Simulation summary

compound, space group, case, method, remark, result
GaZn3O4, I-42m, "neutral gallium antisite on the zinc site (site 2 of 2), calculated in a cell of 32 atoms", r²SCAN, -, density of states within about 0.4 eV of the Fermi level 0.117 states/eV per atom
ScTe, P63/mmc, "Sn substituting for Sc, 6.25% Sn", r²SCAN, -, lattice constant a 4.150 Å; lattice constant c 13.89 Å; mean distance from the doped site to its 6 nearest neighbours 3.073 Å; change in volume per atom 1.960 %
YLaK2O4, P2/m, "strontium-for-potassium substitution (site 2 of 2), 1 of 8 replaced", GGA-PBEsol, -, substitution energy -0.16 eV
La2Zn6SiGe, Amm2, -, PBEsol+D3(BJ), -, density of states within about 0.4 eV of the Fermi level 0.294 states/eV per atom
AuPt5, P4/mmm, "aluminum-for-platinum substitution (site 3 of 3), 1 of 20 replaced", HSE, -, substitution energy -3.44 eV
AgScLa2(110) slab, P4mm, t_film = 10.0 Å, WC, -, density of states within about 0.2 eV of the Fermi level 1.304 states/eV per atom
beta-Ti3Au, Pm-3n, "Ta substituting for Au, 1 in 8", HSE, -, substitution energy 2.39 eV
LuRbPo2, R-3m, -, HSE, -, volume 39.2 Å³/atom
Ti3Mo3Al2, R32, "neutral Ti-on-Al antisite, 32-atom cell, from the pure elements", HSE, doubtful: it includes the strain energy of another functional's geometry, formation energy 1.03 eV
half-Heusler NiScSb(110) slab, F-43m, t_film = 10.7 Å, HSE, -, calculated smallest direct gap 0.441 eV
GdSr2O4(100) slab, Pbam, t_film = 15.3 Å, HISS, -, largest spin moment on one atom 6.833 μB
Pd4Ti4ZrHf3, I4mm, -, PET-OMat-S (machine-learned potential), -, shear modulus (Hill average) 49.67 GPa; Young's modulus (Hill average) 132.3 GPa; highest zone-centre vibration of the computed cell 259.1 cm⁻¹; energy of mixing from ZrTiPd and HfTiPd in the P4/mmm structure 0.527 meV/atom; Poisson's ratio (Hill average) 0.332; longitudinal speed of sound in a polycrystal 4.533 km/s